Calculated properties

Compound	Space group	Case	Functional	Remark	Result
trigonal CaBaLi$_{2}$P$_{2}$	P-3m1	-	r²SCAN	-	rms displacement along one axis at 0 K (Li) 0.095 Å; rms displacement along one axis at 0 K (Ba) 0.042 Å; rms displacement along one axis at 0 K (Ca) 0.056 Å; rms displacement along one axis at 0 K (P) 0.055 Å
tetragonal In$_{3}$CuP$_{2}$Te$_{2}$	P-4m2	p-type transport	HSE06 + SOC	-	highest power factor over relaxation time (with a coefficient of at least 100 microvolt per K, 300 K) 3.9 ×10¹⁰ W/(m K² s); highest power factor over relaxation time (with a coefficient of at least 100 microvolt per K, 600 K) 19 ×10¹⁰ W/(m K² s)
monoclinic NaVO$_{5}$P	-	-	r2SCAN+U	without LO-TO splitting	top optical phonon 1132 cm⁻¹
A15 Mo3Si	Pm-3n	at 300 K	r²SCAN	-	cubic forces at classical thermal displacements percent of harmonic 9; four phonon percent of heat carrying phonons scattering 2; tunnelling percent of conductivity 1
hexagonal Al$_{5}$Ba$_{3}$	P6$_{3}$/mmc	-	r²SCAN	-	rms displacement along one axis at 0 K (Ba) 0.046 Å; rms displacement along one axis at 0 K (Al) 0.062 Å
α-Sr$_{2}$P$_{2}$O$_{7}$	-	-	r²SCAN	without LO-TO splitting	top optical phonon 1194 cm⁻¹
trigonal Pd$_{2}$MgLaP$_{2}$	P-3m1	-	r²SCAN	-	electron phonon coupling lambda 0.69; three lowest branches share of lambda 58 %; superconducting temperature 2.1 K; superconducting temperature anisotropic 2.8 K; superconducting temperature by McMillan's formula 2.5 K; superconducting temperature by Allen and Dynes formula 2.6 K
Be2Sn2As3P	C2	-	r²SCAN	-	highest mode slope 13.8 cm-1/GPa; highest mode Gruneisen parameter 1.80; least Gruneisen parameter of modes from 50 cm-1 -0.6; bulk modulus 71 GPa
monoclinic ZrSeS$_{2}$	P2$_{1}$/m	at a temperature of 600 K	r2SCAN+rVV10	-	lattice thermal conductivity (a) 4.4 W/(m K); lattice thermal conductivity (b) 10 W/(m K); lattice thermal conductivity (c) 0.87 W/(m K)
tetragonal Ba$_{4}$SbPO	I4mm	-	r2SCAN and r2SCAN+rVV10	-	highest polar longitudinal frequency 310 cm-1
rhombohedral CeRbS$_{2}$	R-3m	-	r2SCAN+rVV10	-	calculated band gap 0.80 eV
Zr2FePdSb2	I-42d	holes	r2SCAN + SOC	The undoped crystal's own electrons and holes change the coefficient by 10 μV/K or more up to 10¹⁸ per cm³ at 600 K and up to 10¹⁹ at 900 K, and the second set's often at heavier doping and lower temperature too. Those values, of which some even have their sign reversed, hang on the gap, and on giving electrons and holes the same relaxation time. HSE06 gives these bands a gap of 1.12 eV	Seebeck coefficient at 900 K (doping 1e+18 per cm³) -1 μV/K; Seebeck coefficient at 900 K (doping 1e+19 per cm³) 483 μV/K; Seebeck coefficient at 900 K (doping 1e+20 per cm³) 435 μV/K; Seebeck coefficient at 900 K (doping 1e+21 per cm³) 241 μV/K